Calculated properties

A sheet of WMoTe4 (space group Pm) (2 layers) was studied in vdW-DF-cx, where its density of states within about 0.2 eV of the Fermi level equals 0.238 states/eV per atom. the Cd2SeTe (11-20) surface (space group R3m) (4.5 Å thin film) was studied in PBE+D3 (remark: doubtful: it includes the strain energy of another functional's geometry), where its surface energy equals 0.3 J/m².